Calculated properties

| Crystal | Symmetry | Method | Volume [Å3/atom] |
|---|---|---|---|
| ZrPd2P2 | P-3m1 | PBEsol | 16 |
| RbCd4P2As | R-3m, #166 | PBEsol | 25 |